Relaxed structures from a DFT study of Al on La's site next to Ge on La's site in La2O3 (P-3m1); at a 4-fold site of O

They can include metastable forms, forms that only their symmetry keeps from distorting, and reference structures, such as a clean host or a free molecule. Many lattices were held, and may come from another functional. Learned potentials proposed many of the starting structures, and made any amorphous part.

A supercell with the defect (1 Al, 1 Ge, 26 La and 42 O atoms, charge -3), relaxed in r2SCAN:
70
Lattice="9.8381 -3.408 0 1.9676 -10.224 -6.127 -1.9676 10.224 -6.127" pbc="T T T"
La 7.84 -4.453 -10.814
La 5.888 -1.094 -10.752
La 1.993 -1.045 -10.778
O 9.822 -5.632 -10.183
O 3.878 -2.321 -10.083
O 7.942 -2.208 -10.112
O 1.78 1.209 -10.091
O 5.858 1.181 -9.996
Al 1.997 -5.661 -8.394
O 1.983 -1.116 -8.395
O 7.903 2.281 -8.358
O 10.303 -8.126 -8.251
O 6.003 -7.999 -8.303
O 3.523 -4.726 -8.335
O 7.91 -4.542 -8.321
O 5.833 -1.164 -8.283
O 3.847 2.286 -8.286
O 2.197 -7.239 -7.668
La 3.846 -2.412 -7.674
La 1.944 1.098 -7.682
La -0.038 4.528 -7.7
La 8.062 -9.141 -7.644
La 5.87 -5.71 -7.634
La 9.906 -5.708 -7.642
La 7.717 -2.351 -7.592
La 5.887 1.168 -7.649
La 3.919 4.566 -7.626
O -0.086 2.202 -7.437
O 5.613 -3.612 -6.458
O 8.072 -6.75 -6.152
O 7.656 0.372 -6.176
O -0.019 6.674 -6.173
O 0.24 -0.352 -6.094
O 5.866 3.376 -6.106
O 2.121 3.493 -6.071
O 5.923 -10.207 -5.999
O 4.396 -6.788 -5.993
O 1.992 -3.129 -6.006
O 3.955 0.059 -6.049
O 3.632 6.609 -6.044
O 9.51 -10.021 -5.824
La 1.728 -7.812 -5.312
O 7.775 -2.295 -5.006
La 0.015 2.138 -4.86
La 3.946 -4.632 -4.707
La 7.888 2.297 -4.721
La 1.942 5.638 -4.702
La 9.847 -7.962 -4.648
La 5.839 -7.95 -4.583
La 2.033 -1.157 -4.6
La 5.868 -1.003 -4.64
La 3.986 2.338 -4.622
La 8.027 -4.57 -4.537
O -0.062 4.318 -4.05
O 1.961 -5.84 -4.02
O 4.065 -2.357 -4.014
O 1.99 1.254 -3.973
O 6.023 -5.598 -3.91
O 5.998 1.26 -3.905
O 3.948 4.608 -3.901
O 9.904 -5.699 -3.834
O 3.895 -4.607 -2.264
O 5.83 -1.014 -2.301
O 2.164 -1.151 -2.139
O 7.915 -4.566 -1.969
Ge 8.641 -2.78 -1.674
La 4.121 -2.329 -1.582
La 2.016 1.188 -1.61
La 10.005 -5.688 -1.518
O 0.181 -0.026 -0.192

A supercell with the defect (1 Al, 1 Ge, 26 La and 42 O atoms, charge -3), relaxed in PBEsol:
70
Lattice="9.8381 -3.408 0 1.9676 -10.224 -6.127 -1.9676 10.224 -6.127" pbc="T T T"
La 7.84 -4.476 -10.779
La 1.989 -1.018 -10.769
La 5.85 -1.061 -10.732
O 9.828 -5.634 -10.182
O 3.86 -2.338 -10.108
O 7.894 -2.214 -10.123
O 1.765 1.228 -10.08
O 5.847 1.199 -9.994
Al 1.992 -5.684 -8.39
O 3.533 -4.743 -8.358
O 1.994 -1.09 -8.41
O 7.887 2.283 -8.371
O 10.292 -8.128 -8.253
O 6.01 -7.999 -8.29
O 7.919 -4.53 -8.324
O 5.806 -1.147 -8.298
O 3.833 2.286 -8.292
La 8.065 -9.129 -7.651
La 3.832 -2.438 -7.703
La 1.93 1.114 -7.694
La -0.056 4.538 -7.722
O 2.19 -7.262 -7.62
La 5.876 -5.703 -7.64
La 9.929 -5.695 -7.632
La 7.677 -2.345 -7.598
La 5.874 1.181 -7.642
La 3.924 4.564 -7.629
O -0.111 2.205 -7.425
O 5.6 -3.606 -6.512
O 7.617 0.393 -6.179
O -0.038 6.604 -6.213
O 8.13 -6.717 -6.143
O 2.013 -3.064 -6.064
O 0.283 -0.346 -6.083
O 5.849 3.351 -6.083
O 2.124 3.474 -6.06
O 3.591 6.543 -6.1
O 4.438 -6.738 -5.989
O 3.989 0.095 -5.991
O 5.885 -10.173 -5.933
O 9.488 -10.025 -5.807
La 1.678 -7.814 -5.3
O 7.775 -2.304 -5.033
La 0.032 2.12 -4.899
La 3.965 -4.643 -4.705
La 7.887 2.29 -4.721
La 1.936 5.609 -4.712
La 9.82 -7.96 -4.638
La 5.819 -7.944 -4.572
La 2.054 -1.149 -4.602
La 5.87 -0.988 -4.626
La 3.99 2.328 -4.611
La 8.057 -4.577 -4.525
O -0.073 4.283 -4.055
O 1.947 -5.82 -4.046
O 4.081 -2.369 -4.01
O 1.99 1.253 -3.954
O 6.039 -5.584 -3.908
O 6.008 1.259 -3.882
O 3.951 4.608 -3.895
O 9.939 -5.7 -3.833
O 3.89 -4.633 -2.291
O 5.799 -0.999 -2.287
O 2.18 -1.154 -2.132
O 7.941 -4.602 -1.986
Ge 8.66 -2.789 -1.671
La 4.121 -2.365 -1.603
La 2.022 1.179 -1.61
La 10.028 -5.689 -1.527
O 0.198 -0.017 -0.193

A supercell with the defect (1 Al, 1 Ge, 26 La and 42 O atoms, charge -3), relaxed in RPBE:
70
Lattice="9.8381 -3.408 0 1.9676 -10.224 -6.127 -1.9676 10.224 -6.127" pbc="T T T"
La 7.841 -4.453 -10.813
La 1.997 -1.052 -10.777
La 5.893 -1.099 -10.759
O 9.82 -5.631 -10.177
O 3.883 -2.327 -10.084
O 7.949 -2.209 -10.109
O 1.771 1.209 -10.089
O 5.853 1.182 -10.008
Al 1.99 -5.669 -8.389
O 1.989 -1.118 -8.39
O 7.898 2.289 -8.359
O 6.002 -8.002 -8.291
O 3.53 -4.735 -8.329
O 7.914 -4.538 -8.314
O 5.835 -1.163 -8.289
O 3.843 2.288 -8.293
O 10.291 -8.122 -8.239
O 2.173 -7.275 -7.682
La 3.853 -2.417 -7.675
La 1.941 1.1 -7.684
La 5.883 1.168 -7.655
La -0.045 4.537 -7.697
La 8.064 -9.143 -7.64
La 5.876 -5.713 -7.626
La 9.903 -5.706 -7.639
La 7.719 -2.346 -7.594
La 3.918 4.566 -7.633
O -0.087 2.21 -7.453
O 5.614 -3.612 -6.461
O 8.075 -6.755 -6.163
O 7.64 0.378 -6.18
O -0.026 6.681 -6.165
O 0.246 -0.346 -6.096
O 5.86 3.385 -6.102
O 2.135 3.494 -6.064
O 5.923 -10.221 -6.004
O 4.376 -6.785 -5.991
O 2.005 -3.148 -5.999
O 3.961 0.065 -6.046
O 3.646 6.62 -6.043
O 9.519 -10.031 -5.83
La 1.737 -7.82 -5.296
O 7.773 -2.293 -4.99
La 0.016 2.127 -4.843
La 9.848 -7.966 -4.653
La 3.938 -4.631 -4.709
La 7.882 2.304 -4.727
La 1.947 5.635 -4.704
La 5.831 -7.952 -4.589
La 2.038 -1.161 -4.608
La 5.872 -0.995 -4.635
La 3.985 2.342 -4.622
La 8.024 -4.569 -4.534
O -0.07 4.315 -4.062
O 1.961 -5.844 -4.015
O 4.076 -2.354 -4.011
O 1.99 1.25 -3.971
O 6.018 -5.601 -3.923
O 5.996 1.263 -3.895
O 3.952 4.611 -3.892
O 9.905 -5.698 -3.844
O 3.891 -4.603 -2.258
O 5.875 -1.036 -2.289
O 2.169 -1.154 -2.147
O 7.902 -4.564 -1.997
Ge 8.622 -2.725 -1.695
La 4.132 -2.324 -1.583
La 2.015 1.177 -1.611
La 9.998 -5.669 -1.526
O 0.196 -0.021 -0.184
